Within DFT (PBEsol), interstitial fluorine atom at the 1/2⟨110⟩ edge dislocation in cubic Ag in No. 225 (dislocation with b = 1/2⟨110⟩ lying along ⟨112⟩ in the (111) slip plane, defect–image distance 9.9 Å along the line) is found to have a shortest interatomic distance to F at the core of 2.21 Å, a Löwdin atomic charge of F at the dislocation core of -0.65 e, a distance r from the core center, most stable site of 5.0 Å and a percentage excess in Voronoi volume at its preferred site in the pristine core of 2.6 %.